The reaction MoO2Cl2 → MoO2Cl2* (between the inhibitors) at a full inhibitor layer of aniline (bound by aniline → C6H6N* + ½ H2; 4.5 per nm²) on bare TiN(100) (1.78 nm² cell, gas at 10 Pa) was studied in transition-state theory on optB88-vdW//r2SCAN+rVV10 (remark: not checked against measurements; from a constrained structure, not a true saddle; the top may be a constrained point on the way into the layer; with estimated vibrations), where its log10(k_rev/s⁻¹) at 400 °C equals -9.2 and its log10 of the reaction probability per impingement at T = 400 °C equals -10.8.

Within transition-state theory on rev-vdW-DF2//r2SCAN+rVV10, the reaction AlEt3 → AlEt2* + Et* (AlEt3 = triethylaluminium) at a full inhibitor layer of (dimethylamino)trimethylsilane (bound by SiMe3(NMe2) → SiC5H14N* + ½ H2; 1.9 per nm²), less one molecule per cell, on bare Ru(0001) (1.57 nm² cell, gas at 10 Pa) (remark: not checked against measurements; other bonds change too; with estimated vibrations) is found to have a log10(k_rev/s⁻¹) at 250 °C of 9.4.